DFT results

compound, functional, remark, result
chalcopyrite AgAlTe2(101) deposited on rhombohedral GeSb2Te4(0001), r²SCAN+rVV10, -, work of separation (WoS) 0.22 J/m2; shortest nearest-neighbour distance across the interface 2.91 Å; interface dipole potential step ΔV 0.26 eV
interface between Ni(001) and molybdenum disilicide-structured MoSi2(101), r²SCAN+rVV10, this method failed its lab check, "interfacial cleavage energy 4.26 J/m2; effective work of adhesion min(W_sep, 2γ_metal) 4.26 J/m2; θ_c 63 deg"
trigonal Ge2As2Te5(0001) deposited on CaFe2O4-type SrY2O4(001), r²SCAN+rVV10, -, work of separation (WoS) 0.48 J/m2; shortest nearest-neighbour distance across the interface 2.89 Å; interface dipole potential step ΔV 0.22 eV
rhombohedral Bi2Se3(0001) deposited on tetragonal LaOF(101), r²SCAN+rVV10, -, work of separation (WoS) 0.37 J/m2; shortest nearest-neighbour distance across the interface 3.29 Å; interface dipole potential step ΔV 0.07 eV
orthorhombic Bi2O2S(110) deposited on rhombohedral GeSb2Te4(0001), r²SCAN+rVV10, -, work of separation (WoS) 0.28 J/m2; shortest nearest-neighbour distance across the interface 3.30 Å; interface dipole potential step ΔV -0.05 eV
I4/mmm Pt2Si(101) on C2/c SrSiO3(11-1), r²SCAN+rVV10, this method failed a lab check: work of separation, work of separation (WoS) 0.63 J/m2
face-centered cubic Al(110) deposited on distorted antiperovskite Ca3AsN(100), r²SCAN+rVV10, this method failed a lab check: work of separation, work of separation (WoS) 1.62 J/m2
rhombohedral Ba3As2O8(01-12) deposited on cubic InSb(110), r²SCAN+rVV10, -, work of separation (WoS) 0.41 J/m2; shortest nearest-neighbour distance across the interface 2.23 Å; interface dipole potential step ΔV -1.06 eV